{"formula": "Hf3Rh6Zn2Ga", "sg": "Immm, #71", "case": "15 GPa", "xc": "DFT (r2SCAN)", "V/N [A^3/atom]": 14.2}
{"formula": "SnPd2Cu", "sg": "Fm-3m, #225", "xc": "MS0", "V/N [A^3/atom]": 15.0}